{"compound": "molybdenum", "space_group": "Im-3m", "system": "(100) cleavage through a layer of substitutional Nb on Mo sites, Γ_Nb = 2.52 nm⁻² (1 per 4 primitive 2D cells), cell charge q = 0, cleaved between atomic planes spaced by 1.58 Å", "method": "PBEsol on rescaled r2SCAN geometries", "remark": "not checked against measurements; may be of another magnetic state", "rigid ΔW_sep per Nb atom (doped minus pure crystal) [eV]": -0.21, "critical stress σ_c for rigid cleavage, estimated at the r²SCAN peak-stress opening [GPa]": 41.6, "relative change in peak traction compared with the pure crystal, estimated at the r2SCAN peak opening [%]": -1.5}